Simulation summary

With HSE06 ΔSCF, we obtain for a Si atom (bonded to 4 Si at 2.36 to 2.42 Å; 2.4 Å from the defect's centre; 1.5 Å into the Si from the interface) at a Si vacancy (charge 0; 0.9 Å into the Si from the interface) in a stack of SiO2 on (111) silicon (remark: atoms' shifts narrowly missed their lab check; one small model of the interface; the frozen core made Si's shifts 12% too large in test molecules) a core-level Si 2p binding-energy shift (relative to the mean line inside the Si without the defect) of -0.12 eV.
Calculations on an In atom (bonded to 5 O; to 6 O without the defect; 3.70 Å from the defect) at interstitial H (charge +1; as a hydroxyl; nearest metals In at 2.6 Å, In at 2.7 Å, In at 2.7 Å, In at 2.9 Å and In at 2.9 Å) in In2O3 (amorphous) with LAK on r2SCAN geometries (remark: such values missed their lab check, which had only other elements; a learned potential made the glass) yield a quadrupole coupling C_Q of ¹¹⁵In of -153 MHz.
Calculations on an added O atom (bonded to 5 Ti at 2.10 to 2.22 Å; 2.3 Å into the electrode from the electrode's outer plane) at interstitial O (2.3 Å into the electrode from the electrode's outer plane) in a stack of TiN(001)/a-ZrO2/TiN(001) stack with 5.2 extra O atoms per nm² with PBEsol ΔSCF on r2SCAN geometries (remark: atoms' shifts narrowly missed their lab check; one small model of the interface; includes a wider rearrangement of the stack; atoms move off their sites) yield a core-level O 1s binding energy (from the Fermi level, calibrated to one measured line) of 531.00 eV.
With r2SCAN ΔSCF on r2SCAN+rVV10 geometries, we obtain for a C atom (in C9H24N3Zr; bonded to 3 H and N; C-N 1.45 Å) of reacted Zr(NEtMe)4 (split into C9H24N3Zr (on O and Si) and C3H8N (on Si)) on dehydrated amorphous SiO2 with strained, exposed Si sites and 1.4 free OH/nm² (areal coverage of 0.69 per square nanometer) (remark: not checked against measurements; one small patch, and a learned potential made the glass; the surface is metastable, as it has a lower form; other products may be lower) a core-level C 1s binding-energy shift (relative to C bonded to 3 H and N in gaseous Zr(NEtMe)4, a mean over 4 such atoms) of -0.70 eV, an initial-state part of the C 1s shift (relative to C bonded to 3 H and N in gaseous Zr(NEtMe)4, a mean over 4 such atoms) of -0.02 eV and a final-state (screening) part of the C 1s shift (relative to C bonded to 3 H and N in gaseous Zr(NEtMe)4, a mean over 4 such atoms) of -0.68 eV.
With HSE06 on r2SCAN geometries, we obtain for a Ga atom (bonded to 4 O; 2.63 Å from the defect) at interstitial H (charge +1; as a hydroxyl; nearest metals Ga at 2.6 Å, In at 2.7 Å, In at 2.7 Å, Zn at 3.2 Å and Ga at 3.2 Å) in amorphous oxide with a metal composition of In:Ga:Zn = 2:3:1 (remark: such values missed their lab check; a learned potential made the glass; includes a lasting rearrangement of the glass) a quadrupole coupling C_Q of ⁷¹Ga of 16.3 MHz.
Calculations on a defect pair of an O monovacancy and a Hf monovacancy in monoclinic hafnium(IV) oxide (P2_1/c, No. 14) (O site with 3 Hf ligands, mean bond length 2.08 Å, net spin moment 0 μB when the charge is -2 and 1 μB when it is -3, metastable geometry at charge -3) with DFT-r2SCAN (remark: such values missed their lab check) yield a relaxation energy (charge -2, from the geometry of charge -3) of 1.38 eV, a Huang Rhys factor (charge -2, from the geometry of charge -3) of 47, an effective phonon energy (charge -2, along the -2/-3 configuration coordinate) of 25 meV and an effective phonon energy (charge -3, along the -2/-3 configuration coordinate) of 25 meV.
Calculations on β-Si3N4(10-10) (4.5 NH2/nm², 4.5 NH/nm²) after uptake of 1.5 HF/nm² (surface unit cell of 1.32 nm²) with RPBE//r2SCAN+rVV10 yield a shift of the vacuum level from the unmodified surface (against the potential deep in the slab) of 0.19 eV.
Calculations on the gas-phase abstraction Pt(acac)2 + CH3 → Pt(CH3C(O)CHC(CH2)O)(acac) + CH4 (acac: acetylacetonate) with PW6B95-D3(BJ)//ωB97X-D3(BJ) (remark: the same calculation in ωB97M-V missed its lab check on activation energies) yield an activation enthalpy at 298 K (from separated reactants, doublet path) of 28.3 kJ/mol.
With HSE06 on r2SCAN+rVV10 geometries, we obtain for antipolar orthorhombic (Pbca) Hf0.5Zr0.5O2 with Zn on 3.12% of the cation sites and compensating vacancies on 1.56% of the O sites (clamped to the polar phase's (111) plane at +2% biaxial strain, in its own lowest orientation, one quasi-random Zr16Hf15ZnO63 cell) (remark: not checked against measurements) a calculated band gap (counting any defect levels) of 5.2 eV.
With r2SCAN+rVV10, we obtain for a bilayer of HfSSe (Se-Hf-S from the bottom) on HfSSe (S-Hf-Se from the bottom) in AbC AcB stacking (stacking listed bottom to top, anions in uppercase) (remark: not checked against measurements) an interlayer spacing between the facing atomic planes of 3.203 Å, an electrostatic potential step (vacuum above minus below) of 65.5 mV, an interlayer shear mode of rigid layers of 12.7 cm-1, an interlayer breathing mode of rigid layers of 28.1 cm-1, a mean electrostatic potential at the upper layer's atoms minus the lower's of 55.0 mV and an electron transfer from the lower layer to the upper of -1.51 ×10¹² cm⁻².
Calculations on W on Hf's site next to interstitial H in HfZrO4 (Pc) (polar orthorhombic phase, Hf and Zr in alternate (001) planes, charge -2, spin 1/2, about C1 symmetry, nucleus: O with 2 Zr at 2.03 to 2.15 Å and 1 Hf at 2.12 Å, 3.25 Å from the atom with the most spin) with DFT-HSE06 yield an isotropic ¹⁷O hyperfine coupling a of -6.35 MHz, an axial ¹⁷O hyperfine coupling b (A∥ = a + 2b) of -1.52 MHz, a quadrupole coupling eQVzz/h of ¹⁷O of 1.85 MHz, a field-gradient asymmetry η of 0.59, a net spin on the atom (in its Voronoi cell) of 0.014 electrons and a net s spin on the atom (in its PAW sphere) of 0.001 electrons.
With r2SCAN+rVV10, we obtain for the band of the rock of GeH2 bonded to two Ge (mixed with the motion of the slab's own bonds; rock of GeH3 bonded to Ge; one mode per cell) at the reacting site after the step Ge2H6(g) → Ge2H5* + H* (at the two atoms of one dimer (bare Si and bare Ge)) on otherwise H-terminated Si(001)-2×1 (2.4 nm² supercell) (remark: the product may have lower forms; less sure, as it couples to atoms that were held) a harmonic wavenumber of 311 cm-1 and a harmonic wavenumber with D in place of H of 227 cm-1.
Calculations on an O atom (bonded to 2 Ga at 1.89 Å and 1 In at 2.15 Å; 4.5 Å from the defect's centre; 1.1 Å into the amorphous In3GaZn2O8 from the interface) at an O vacancy (charge +2; 1.1 Å into the amorphous In3GaZn2O8 from the interface) in a stack of amorphous Al2O3 on an amorphous In3GaZn2O8 substrate with r2SCAN ΔSCF on HSE06 geometries (remark: atoms' shifts narrowly missed their lab check; one small model of the interface; includes a wider rearrangement of the stack; not converged with the cell's size) yield a core-level O 1s binding-energy shift (relative to the mean line inside the amorphous In3GaZn2O8 without the defect) of 1.01 eV.
Calculations on mixed H/F-terminated Ge(111), made from the one-H-per-top-Ge-atom surface by replacing 7.2 H per nm² with F (surface unit cell of 1.25 nm²) with r2SCAN+rVV10 yield a mean Bader charge (added F bonded to 1 Ge) of -0.69 e and a mean F-Ge bond length (added F bonded to 1 Ge) of 1.735 Å.
Calculations on an O atom (bonded to 3 Ga at 1.85 to 1.92 Å) in Ga2O3 (amorphous) (defect-free quenched configuration #8) with LAK on r2SCAN geometries (remark: such values missed their lab check; a learned potential made the glass) yield a quadrupole coupling C_Q of ¹⁷O of 4.29 MHz.
Calculations on a C atom (in C5H16NSi2; bonded to 3 H and Si; one of 5 alike) of reacted SiMe3(NHSiMe3) (split into C5H16NSi2 (on Pt) and CH3 (on Pt)) on bare Pt(111) surface (areal coverage of 0.94 per square nanometer) with r2SCAN on r2SCAN+rVV10 geometries (remark: other products may be lower) yield a Bader charge of C (ground state) of -0.76 e, a Bader charge of C (with the core hole, counting its charge) of -1.37 e, an adsorbate's gain of Bader electrons with the core hole (which overstates the charge transfer) of 0.56 and a range of the initial-state C 1s shifts over the like atoms (highest less lowest) of 0.25 eV.
Calculations on the surface reaction Al(CH3CH(CH2)CH3)2(ads) + RuCl4(ads) → Al(CH3CH(CH2)CH3)2Cl(ads) + RuCl3(ads) on Al/Ru-terminated RuAl(110) with RPBE//rev-vdW-DF2 yield an activation barrier from the separately adsorbed reactants of 1.21 eV.
Calculations on the band of the bend of GeH bonded to Ge and two Si (2 modes per cell) at the reacting site after the step Si-H* + HfCl4 → Si-HfCl3* + HCl on H-terminated Si0.5Ge0.5(100)-(2×1) (one H per dimer atom) (1.2 nm² supercell) with r2SCAN+rVV10 (remark: not checked against measurements; one random arrangement of the alloy; the product may have lower forms) yield an infrared intensity (per cell, field normal to the surface) of 0.4 km/mol.
Calculations on a Si atom occupying an Al lattice site in niobium trialuminide (I4/mmm, No. 139) (lowest-energy inequivalent site) with RPBE on r2SCAN geometries (remark: not checked against measurements) yield a solution energy (against bulk Si and bulk Al) of 0.25 eV.
With RPBE, we obtain for vanadium trialuminide (I4/mmm, No. 139) (D0₂₂, shear (001)/[110], all other stress components relaxed) (remark: not checked against measurements; in r2SCAN an instability sets in before the peak) an engineering shear strain at the peak stress of 24.5 %.
With r2SCAN on r2SCAN+rVV10 geometries, we obtain for a surface Al atom (bonded to 5 O; 1.6 Å below the adsorbate-free surface's top heavy atom; one of 2 alike) beside intact adsorbed WOCl4 on bare alpha-Al2O3 (0001) (areal coverage of 0.73 per square nanometer) (remark: partly dissociated, with a bond stretched by over 18%; at best metastable, as a reacted form is lower; a bond of the surface opens) a Bader charge of Al (ground state) of 2.50 e, a Bader charge of Al (with the core hole, counting its charge) of 2.96 e and a range of the initial-state Al 2p3/2 shifts over the like atoms (highest less lowest) of 0.15 eV.
With DFT-HSE06, we obtain for a defect pair of antisite Si on the Hf sublattice and antisite Si on the Hf sublattice in zircon-type hafnium(IV) silicate (charge +3, spin 3/2, about C1 symmetry, nucleus: O with 1 Si at 1.70 Å and 1 Hf at 2.36 Å, with the most spin) a principal ¹⁷O hyperfine value (smallest in size) of 28.6 MHz, a principal ¹⁷O hyperfine value (middle in size) of 30.1 MHz, a principal ¹⁷O hyperfine value (largest in size) of -101 MHz and a core-polarization part of the isotropic ¹⁷O hyperfine coupling of 37.0 MHz.
Calculations on an ordered monolayer of the phosphonic acid C11H25O4P (R-PO(OH)2 → RPO3H* + ½ H2, R = 11-hydroxyundecyl) on clean rhodium (111) surface (4.02 × 10¹⁴ molecules/cm², 1 per cell) with r2SCAN+rVV10 on rev-vdW-DF2 geometries (remark: this kind of calculation missed its lab check; such changes were mostly too negative) yield a change in work function on coating of -1.56 eV.
With DFT-r2SCAN, we obtain for the •Ga≡N3 defect near the interface of SiO2 on polar-face Al0.25Ga0.75N (0.6 Å into the Al0.25Ga0.75N from interface 1, the metal face, (0001), of Al0.25Ga0.75N against SiO2, total charge 0, reaction: among the atoms of Ga• + HF, a step that breaks F-H and forms Al-F and O-H) (remark: one path at one site in one model; a more direct path may be much lower; an end point may not be fully relaxed; a doubtful saddle; no saddle lies above both ends; more than one step, with one saddle converged; not checked against measurements) an energy of the transition state relative to the neutral dangling bond alone and HF in the gas of -0.63 eV.